| Formula | Symmetry | Case | Method | Remark | Result |
|---|---|---|---|---|---|
| Al(CH₃)I₂(ads) → Al(CH₃)I(ads) + I(ads) on the Mo(321) surface | - | - | optB88-vdW//rev-vdW-DF2 | the same calculation in rev-vdW-DF2 missed its lab check; no saddle, as the path falls straight to the products; a reactant or product has no intact minimum | barrier along the proposed path, relative to the gas-phase reactant -2.99 eV |
| the reaction 31 Mo(s) + Mo((CH3)3CN)2(N(CH3)2)2(g) → 12 Mo2C(s) + 4 Mo2N(s) + 15 H2(g) | - | - | RPBE//rev-vdW-DF2 | this method missed its lab check, putting depositions too far uphill | ΔE_el for the reaction -0.88 eV; reaction free energy ΔG(T = 200 °C, p_i = 1 bar for each gas) -12.23 eV; reaction free energy ΔG(T = 300 °C, p_i = 1 bar for each gas) -13.83 eV; reaction free energy ΔG(T = 400 °C, p_i = 1 bar for each gas) -15.50 eV |
| a-SiO₂ slab with 4.1 surface OH per nm² | - | reaction O-[C3H9Si]* + InCp → O-In* + [C3H9Si]C5H5 (InCp = (cyclopentadienyl)indium) at a full inhibitor layer of (dimethylamino)trimethylsilane (bound by SiMe3(NMe2) + H* → SiC3H9* + C2H7N; 2.8 per nm²), surface cell area 1.45 nm² | r2SCAN+rVV10 | one patch of a glass that a learned potential made; the slab has a lower form | Bader charge on the reacting O atom in the transition state -1.59 e; Bader charge on the reacting Si atom in the transition state 2.85 e; Bader charge on the reacting In atom in the transition state 0.78 e; Bader charge on the reacting C atom in the transition state -0.39 e |
| HfZrO₄ | Pc, #7 | La-on-Hf substitution (La(Hf)), polar orthorhombic phase, Hf and Zr in alternate (001) planes, charge +2, spin 3/2, about C1 symmetry, nucleus: Zr with 7 O at 2.03 to 2.28 Å, 7.65 Å from the atom with the most spin | HSE06 | a lower, rearranged state exists; the defect's images may have set the spin's place; the isotropic part lacks core polarization | axial hyperfine parameter b of ⁹¹Zr (defined by A∥ = a + 2b) -1.84 MHz |